At the DFT (PBEsol) level, Ag3CuAl3(110) in I4mm (10.5 Å thin film) shows a N(E) within ~0.2 eV of EF of 0.274 states/eV per atom.

At the r²SCAN+SOC level, the (010) surface of Ba2Se3 in P-1 (4.9 Å film) (remark: doubtful: it includes the strain energy of another functional's geometry) shows a surface formation energy of 0.51 J/m².